reactant complex of the gas-phase ligand exchange TaBr5 + Al(N(CH3)2)3 → Ta(N(CH3)2)Br4 + Al(N(CH3)2)2Br, S = 0 by r2SCAN-D4//ωB97X-D3(BJ) (remark: not checked against measurements) -> enthalpy minus the summed enthalpies of the isolated reactants, all at 298 K -42.8 kJ mol⁻¹
Ni at the coincidence interface of Rh(111) with Si-terminated 3C-SiC(111), one solute atom per 0.75 nm², matched at 4:3 surface cells, rotated by 30°, SiC strained by 0.7% and 0.7% by r²SCAN (remark: this method missed its lab check; an idealized interface, with no sites tried inside the SiC; the conductor would break within itself first; includes a transfer of charge that parted faces wouldn't have) -> change in ideal work of separation per segregant atom, Rice-Wang thermodynamic model, segregant on the SiC fracture surface (negative if embrittling) 0.15 eV, change in work of separation per unit area, solute on the SiC fracture surface 0.03 J m-2
OH adsorbed on Ir(211) precovered with 9.1 CO per nm², 1.09 nm² cell by r2SCAN+rVV10//rev-vdW-DF2 (remark: the same calculation in rev-vdW-DF2 missed its lab check on clean surfaces) -> energy of formation from H2O(g) and H2(g) 0.29 eV, weakening of adsorption relative to the clean surface (positive if weaker) 1.12 eV
hydroxylated α-cristobalite SiO2(101) (single silanols, 4.9 OH/nm²), reaction O-AlMe2* + H2O2 → O-AlMe(OOH)* + CH4 (co-reactant's ligand exchange; following O-H* + AlMe3 → O-AlMe2* + CH4; the grafted Al is bonded to one O and one OH of the surface), cell area 1.63 nm² by r2SCAN+rVV10 -> slab HOMO energy vs. vacuum after reaction (any gas-phase product removed) -7.41 eV, E_LUMO of the reacted slab vs. vacuum (any gas-phase product removed) -2.73 eV, net change over the step in the simulation cell's out-of-plane dipole (positive outwards, initial surface to final surface, any gas-phase product removed) -0.01 e Å
bare C54-TiSi2(001), O atom (bonded to C; O-C 1.15 Å; one of 2 alike) of intact adsorbed Mo(CO)6, coverage 0.64 per nm² by PBEsol ΔSCF on r2SCAN+rVV10 geometries (remark: not checked against measurements; the thin slab distorts; the surface is metastable, as it has a lower form; at best metastable, as a reacted form is lower; a charge-transfer final state, so the main line may lie higher) -> O 1s XPS chemical shift (work function of the adsorbate-free surface added) from O bound to C in gas-phase molybdenum hexacarbonyl -3.21 eV
otherwise hydrogen-saturated 2×1 silicon (001) surface, band of the Si-H stretch of SiH bonded to three Si (one mode per cell) at the reacting site after the step Ge2H6(g) → Ge2H5* + H* (at the two atoms of one dimer (bare Si and bare Si)), 2.4 nm² surface cell by rev-vdW-DF2 (remark: not checked against measurements; the product may have lower forms) -> out-of-plane IR intensity per cell 33 km/mol
electron-impact dissociative ionization of gaseous ZrCl3(hfac) to neutral ZrCl3 and a rearranged hfac⁺ cation, with 2 electrons leaving, hfac: hexafluoroacetylacetonato by ωB97M-V//ωB97X-D3(BJ) (remark: not checked against measurements) -> thermodynamic threshold energy at 0 K 15.04 eV
bare m-HfO2(-111) surface, Zr atom (in C6H18N3Zr; bonded to 3 N, and to 3 O of the surface) of the adsorbed product of the step Zr(NMe2)4 → Zr(NMe2)3* + NMe2*, areal coverage of 0.76 per square nanometer by r2SCAN ΔSCF on r2SCAN+rVV10 geometries (remark: its lab check passed, but had no case like this; its calibration, in a metal, may not carry over; the product may have lower forms; less sure for a transition metal in a compound) -> binding energy Eb of the zirconium 3d5/2 level with respect to the vacuum level of the surface without adsorbates (calibrated to one measured line) 186.31 eV
SiMe3Cl adsorbed on bare IrO2(110), coverage 0.83 per nm², intact by vdW-DF2 (remark: the thin slab distorts; at best metastable, as a reacted form is lower in r2SCAN+rVV10) -> length of the shortest adsorbate-to-surface Cl-Ir bond 2.54 Å
bare β-Ga2O3(010), band of the symmetric Mo-O stretch of O bonded to Ga and Mo (mixed with the Ga-O stretch of O bonded to Ga and Mo; one mode per cell) at the reacting site after the step MoO2Cl2 → MoO2Cl* + Cl*, 1.4 nm² cell by rev-vdW-DF2 (remark: not checked against measurements; other bonds also changed, which the equation doesn't show; the product may have lower forms) -> out-of-plane IR intensity per cell 53 km/mol
In-Ga-O in the amorphous phase (In:Ga at. ratio 2:1), In atom (neighbours O at 2.11, 2.20, 2.38, 2.39, 2.48 and 2.60 Å; H at 1.75 Å; nearest metal In at 3.06 Å; 1.75 Å from the defect) at interstitial H (charge -1; as H on metal; nearest metals In at 1.7 Å, Ga at 2.6 Å, In at 2.8 Å, In at 3.0 Å and In at 3.4 Å) by HSE06 ΔSCF on r2SCAN geometries (remark: not checked against measurements; a learned potential made the glass; usually not the lowest form at this charge; includes a lasting rearrangement of the glass; without the cell's charged background, about 0.2 eV higher per unit of positive charge) -> ΔEB(In 3d) with respect to the pristine-film In average 0.02 eV
4H-SiC [P63mc], Ga on Si's site next to interstitial F, 4H polytype, charge -1, spin 1/2, on the hexagonal site of Si, about C1 symmetry, nucleus: Si with 4 C at 1.83 to 1.89 Å, 1.83 Å from the atom with the most spin, mean of 2 alike by PBEsol on HSE06 geometries (remark: this charge is never the stable one; the isotropic part lacks core polarization) -> isotropic HFCC of ²⁹Si 20.0 MHz, anisotropic part b of the silicon-29 hyperfine interaction (where A∥ = a + 2b) -0.77 MHz
amorphous HfO2 on amorphous InGaZn4O7, O atom (bonded to 1 Ga at 1.95 Å, 1 Zn at 2.09 Å and 2 Hf at 2.24 to 2.27 Å; 2.8 Å from the defect's centre; 0.3 Å into the amorphous HfO2 from the interface) at a Zn vacancy with added H (charge +2; spin moment 1 μB; 2.5 Å into the amorphous InGaZn4O7 from the interface) in a stack by HSE06 ΔSCF (remark: atoms' shifts narrowly missed their lab check; one small model of the interface; the mean of any spin-split line; includes a wider rearrangement of the stack; atoms move off their sites; the passivant doesn't stay bonded at the defect) -> core-level shift (CLS) of O 1s from its mean binding energy inside the pristine (defect-free) amorphous HfO2 0.60 eV
an extra Ni atom in amorphous La2Si2O7, charge +1, mean over cells by r²SCAN (remark: not checked against measurements; a learned potential made the glass; may be too low, as a lower state was found; a lower path may be missing) -> barrier to diffuse 10 Å from its lowest-energy site 1.72 eV
(Al, H)-codoped Pbcn Hf0.5Zr0.5O2 with 3.12% of the cations replaced by Al and 1.56% of the anions by H, cell and ions relaxed to zero stress, single Zr16Hf15AlO63H SQS cell by r2SCAN+rVV10 -> effective coordination number (ECN) of O 2.9, average bond length of O 2.079 Å, effective coordination number (ECN) of H 2.7, average bond length of H 2.208 Å
bare MgO (100) substrate, F atom (bonded to B, and to Mg of the surface; one of 2 alike) of intact adsorbed BF3, areal coverage of 0.71 per square nanometer by r2SCAN on r2SCAN+rVV10 geometries -> ground-state q_Bader(F) -0.86 e, F Bader charge (core-hole state, incl. hole charge) -0.04 e, number of electrons gained by the adsorbate on core-hole formation from Bader analysis, which overestimates the charge transfer 0.13
(2×1) Ge(100) with one hydrogen atom chemisorbed on each atom of the surface dimers, etch step (*Ge)2(*GeH)GeF + H2O(g) → (*Ge)2GeF(OH) + *GeH2 (H2O breaking the Ge-Ge dimer bond), cell area 1.28 nm² by RPBE//r2SCAN+rVV10 (remark: r2SCAN+rVV10 missed its lab check on barriers) -> reaction barrier measured from the adsorbed initial state 1.15 eV
otherwise clean Ge(111)-2×2 with adatoms, reaction F* + H* → HF(g) (recombinative desorption) at an adatom and the nearest rest atom (Ge-F and Sn-H), 1.66 nm² supercell by rev-vdW-DF2//r2SCAN+rVV10 (remark: not checked against measurements) -> ΔE to the non-interacting products (reaction energy) 0.46 eV, reaction energy to the adsorbed products, before desorption 0.26 eV, desorption energy of the volatile product 0.20 eV
SiH2I2* → SiHI2* + H* on Co-precovered, Si-terminated CoSi2(111) (5.4 Co/nm²), supercell area of 1.12 nm² by optB88-vdW//rev-vdW-DF2 (remark: the same calculation in rev-vdW-DF2 missed its lab check on clean surfaces' barriers; an adsorbed state may be short-lived; it may split as it lands; no saddle was found on the path) -> energy barrier of the proposed pathway from the adsorbed reactant 0.07 eV
the aqueous cleavage of the Ge-N bond of GeF3-NHGe(OH)3 (a cluster model of the oxidised surface of a nitride of Ge) by H3PO4, 3 further explicit waters, etchant at 1 mol/L, associative path by ωB97M-V/C-PCM//B3LYP-D4 (remark: this method missed its lab check) -> Gibbs free energy of activation ΔG‡ at 25 °C for the greatest climb from the reactants or any previously reached minimum 64.9 kJ mol⁻¹, log₁₀(k_TST/s⁻¹) per bond (25 °C, [etchant] = 1 M) 1.4
In(OH)2(H2O)-AsH2 + H2O2 reaction in water (In–As bond oxidation, cluster model of InAs), 6 additional explicit water molecules, 1 M etchant, stepwise oxidation by ωB97M-V/SMD//B3LYP-D4 (remark: this method missed its lab check; includes the metal's uptake of water; the metal may hold too few waters) -> free energy of the pre-reaction complex with respect to the isolated reactants at 25 °C -25.7 kJ mol⁻¹, ΔG‡(TS1) relative to separated reactants (In–O formation + 2 H transfers, 25 °C) 14.7 kJ mol⁻¹, Gibbs energy with respect to the infinitely separated reactants of the intermediate with the bond intact and a new group other than water coordinated to the metal at 25 °C -16.3 kJ mol⁻¹, product-complex free energy at 25 °C, referenced to the free reactants -288.2 kJ mol⁻¹
a regular Hf atom (as a self-trapping site) near the interface of amorphous HfO2 on amorphous SiO2, 0.9 Å into the amorphous HfO2 from interface 2, at a site bonded to 5 O by TASK (remark: one site in one model; shallow levels aren't counted) -> charge state stable throughout the band gap of amorphous HfO2 0.00 e
single interstitial Co atom in a-La2Hf2O7, +2 charge state, Fermi level at the middle of the gap, averaged over supercells using the most stable site in each by r2SCAN+rVV10 on r2SCAN geometries (remark: not checked against measurements; a learned potential made the glass; the glass settled further in some cells) -> solution energy relative to bulk Co 0.58 eV, solution energy relative to a free cobalt atom -4.31 eV
alpha-Al2O3 [R-3c], interstitial Mo, net spin 1 μB at charge +1 and 0 μB at charge 0 by r²SCAN (remark: such values missed their lab check) -> Franck–Condon energy EFC in final charge state +1, from the ground-state geometry of initial charge state 0 1.10 eV, S (q = +1, from the q = 0 geometry) 13, effective phonon energy at charge +1, +1/0 configuration coordinate 78 meV, Franck–Condon energy EFC in final charge state 0, from the ground-state geometry of initial charge state +1 1.08 eV, S (q = 0, from the q = +1 geometry) 13, effective phonon energy at charge 0, +1/0 configuration coordinate 77 meV
platinum [Fm-3m, no. 225], Pt-site Ag impurity at the edge dislocation (b = 1/2⟨110⟩), b = 1/2⟨110⟩, ξ ∥ ⟨112⟩, (111) glide plane, defect repeated periodically every 9.6 Å along the line by PBEsol (remark: the same calculation in r2SCAN missed its lab check in other metals) -> binding energy to the dislocation (positive = attractive) 0.26 eV
gaseous H3PO3, name: phosphonic acid by binary-encounter-Bethe (BEB) theory on Hartree-Fock orbitals with an ωB97M-V threshold (remark: this method missed its lab check) -> maximum total ionisation cross section by electron impact 7.62 Å²
bixbyite indium sesquioxide [Ia-3, no. 206], Ag replacing In (Ag_{In}), In site type: 6 × O at mean 2.19 Å, spin polarization 1 μB at q = +1 and 0 μB at q = 0, metastable minimum used for q = +1 by r2SCAN + one-dimensional multiphonon theory with HSE06 coupling (remark: other routes probably dominate; depends on where the coupling is taken; such values missed their lab check badly, and real capture can be far faster) -> electron trapping cross-section at 300 K, direct multiphonon mechanism, trap charge +1 before capture 4.8e-18 cm²
intermediate complex on the reactant side of the transition state for the gas-phase insertion Pt(CH3)2(CO)2 + SiF2 → Pt(SiF2CH3)(CH3)(CO)2, S = 0 by ωB97M-V//ωB97X-D3(BJ) (remark: not checked against measurements) -> enthalpy minus the summed enthalpies of the isolated reactants, all at 298 K -33.4 kJ mol⁻¹
In-Zn-O in the amorphous phase (In:Zn at. ratio 5:1), O atom (bonded to 4 In at 2.13 to 2.23 Å), quenched sample no. 7, free of defects by r²SCAN (remark: such values missed their lab check; a learned potential made the glass; the sign means little, as η is near 1) -> oxygen-17 quadrupolar coupling C_Q 2.23 MHz, electric field gradient asymmetry parameter 0.92
Mn_2 on Ru(0001) with every fcc hollow filled by H, prior to any reaction with the substrate by RPBE (remark: the same calculation in r2SCAN+rVV10 missed its lab check; rests on an intact structure that is metastable against reacting with the surface) -> relative energy of the upright or heaped isomer with respect to the flat-lying isomer 1.14 eV
rutile titania, Ir replacing Ti (Ir_{Ti}), charge +2, spin 3/2, about D2h symmetry, nucleus: O with 1 Ir at 1.94 Å and 2 Ti at 2.01 to 2.02 Å, 1.94 Å from the atom with the most spin, mean of 2 alike by PBEsol on HSE06 geometries -> ¹⁷O Fermi contact term -0.23 MHz, anisotropic ¹⁷O hyperfine coupling constant b (A∥ = a + 2b) -2.83 MHz, ¹⁷O quadrupole coupling constant -4.97 MHz, net unpaired spin inside the atomic Voronoi polyhedron 0.107 electrons
Nb at the Ru(0001)/TiN(111) coincidence interface with Ti-terminated TiN, one solute atom per 1.01 nm², with TiN strained 0.3% and 0.3% to fit a 16:13 surface-cell match at 13.9° rotation by RPBE (remark: not checked against measurements; an idealized interface, with no sites tried inside the TiN) -> lowest segregation energy, referenced to a substitutional site in bulk Ru (negative values favour segregation) -0.17 eV